First-principles data

compound & symmetry & functional & result \\
\hline
Y5Al & P4/mmm & DFT (r2SCAN) & mean Bader charge (Y) 0.43 e; mean Bader charge (Al) -1.76 e \\
HfCoZn & Cmcm & DFT (r2SCAN) & mean Bader charge (Hf) 1.48 e; mean Bader charge (Co) -1.24 e; mean Bader charge (Zn) -0.24 e \\
Sr3Pd2Ga9 & Immm & DFT (r2SCAN) & mean Bader charge (Sr) 1.33 e; mean Bader charge (Pd) -0.78 e; mean Bader charge (Ga) -0.27 e \\
NdNiGa2 & Cmmm & DFT (r2SCAN) & mean Bader charge (Nd) 1.52 e; mean Bader charge (Ni) -0.68 e; mean Bader charge (Ga) -0.42 e \\
Sr5Au2In & I4/mcm & DFT (r2SCAN) & mean Bader charge (Sr) 1.22 e; mean Bader charge (Au) -1.72 e; mean Bader charge (In) -2.62 e \\
TaCrFe4 & P-3m1 & DFT (r2SCAN) & mean Bader charge (Ta) 0.85 e; mean Bader charge (Cr) 0.61 e; mean Bader charge (Fe) -0.37 e \\
LaRhAl2 & Cmcm & DFT (r2SCAN) & mean Bader charge (La) 1.36 e; mean Bader charge (Rh) -3.34 e; mean Bader charge (Al) 0.99 e \\
Ca2YPt2 & P4/mbm & DFT (r2SCAN) & mean Bader charge (Ca) 1.33 e; mean Bader charge (Y) 1.03 e; mean Bader charge (Pt) -1.85 e \\
CaCuAs2 & Cmcm & DFT (r2SCAN) & mean Bader charge (Ca) 1.45 e; mean Bader charge (Cu) 0.06 e; mean Bader charge (As) -0.76 e \\
AuSe4S2Cl2 & P-1 & r2SCAN+rVV10 & mean Bader charge (Au) 0.45 e; mean Bader charge (Se) 0.24 e; mean Bader charge (S) -0.20 e; mean Bader charge (Cl) -0.50 e \\
Cu2PS5 & P1 & r2SCAN+rVV10 & mean Bader charge (Cu) 0.63 e; mean Bader charge (P) 1.53 e; mean Bader charge (S) -0.56 e \\
Ba3GaGe3 & Imm2 & DFT (r2SCAN) & mean Bader charge (Ba) 1.15 e; mean Bader charge (Ga) -0.32 e; mean Bader charge (Ge) -1.04 e \\
WRuIr2 & Ama2 & DFT (r2SCAN) & mean Bader charge (W) 1.22 e; mean Bader charge (Ru) -0.10 e; mean Bader charge (Ir) -0.56 e \\
Np2Mo3Si4 & P21/c & DFT (r2SCAN) & mean Bader charge (Np) 1.17 e; mean Bader charge (Mo) 0.26 e; mean Bader charge (Si) -0.78 e \\
RaGaSiH & P3m1 & DFT (r2SCAN) & mean Bader charge (Ra) 1.34 e; mean Bader charge (Ga) 0.21 e; mean Bader charge (Si) -0.95 e; mean Bader charge (H) -0.59 e \\
Ca2HfS4 & Pbam & DFT (r2SCAN) & mean Bader charge (Ca) 1.53 e; mean Bader charge (Hf) 2.30 e; mean Bader charge (S) -1.34 e \\
Hf3PtAl3Ge2 & P-62m & DFT (r2SCAN) & mean Bader charge (Hf) 1.42 e; mean Bader charge (Pt) -4.02 e; mean Bader charge (Al) 1.54 e; mean Bader charge (Ge) -2.42 e \\
RbCdAsCl6 & P312 & r2SCAN+rVV10 & mean Bader charge (Rb) 0.89 e; mean Bader charge (Cd) 1.23 e; mean Bader charge (As) 1.38 e; mean Bader charge (Cl) -0.58 e \\
ZrAs2O7 & Pnnm & DFT (r2SCAN) & mean Bader charge (Zr) 2.83 e; mean Bader charge (As) 2.99 e; mean Bader charge (O) -1.26 e \\
RbLiPbS2 & C2/m & r2SCAN+rVV10 & mean Bader charge (Rb) 0.80 e; mean Bader charge (Li) 0.88 e; mean Bader charge (Pb) 0.87 e; mean Bader charge (S) -1.27 e \\
Y3IrGa5 & P-62m & DFT (r2SCAN) & mean Bader charge (Y) 1.62 e; mean Bader charge (Ir) -1.74 e; mean Bader charge (Ga) -0.62 e \\
NbV14W & Cmmm & DFT (r2SCAN) & mean Bader charge (Nb) -0.14 e; mean Bader charge (V) 0.11 e; mean Bader charge (W) -1.44 e \\
Pt5SnSi & P4/mmm & DFT (r2SCAN) & mean Bader charge (Pt) -0.57 e; mean Bader charge (Sn) 1.23 e; mean Bader charge (Si) 1.63 e \\
Mg2Zn2Ga & Immm & DFT (r2SCAN) & mean Bader charge (Mg) 1.51 e; mean Bader charge (Zn) -1.07 e; mean Bader charge (Ga) -0.90 e \\
HoMg2 & P63/mmc & DFT (r2SCAN) & mean Bader charge (Ho) 0.88 e \\
Ti2NbPt & P42/mmc & DFT (r2SCAN) & mean Bader charge (Ti) 1.01 e; mean Bader charge (Nb) 0.54 e; mean Bader charge (Pt) -2.56 e \\
Lu2In & P63/mmc & DFT (r2SCAN) & mean Bader charge (Lu) 1.08 e; mean Bader charge (In) -2.17 e \\
V8CN2 & C2/m & DFT (r2SCAN) & mean Bader charge (V) 0.70 e; mean Bader charge (C) -1.98 e; mean Bader charge (N) -1.79 e \\
Pt3Zn7 & C2/m & DFT (r2SCAN) & mean Bader charge (Pt) -0.97 e; mean Bader charge (Zn) 0.42 e \\
NaYIn2Br6 & R3 & r2SCAN+rVV10 & mean Bader charge (Na) 0.87 e; mean Bader charge (Y) 2.09 e; mean Bader charge (In) 0.76 e; mean Bader charge (Br) -0.75 e \\
CaPtAl9 & P63/mmc & DFT (r2SCAN) & mean Bader charge (Ca) 1.38 e; mean Bader charge (Pt) -4.78 e; mean Bader charge (Al) 0.38 e \\
Gd(OH)Se & P21/m & DFT (r2SCAN) & mean Bader charge (Gd) 2.04 e; mean Bader charge (O) -1.34 e; mean Bader charge (H) 0.59 e; mean Bader charge (Se) -1.29 e \\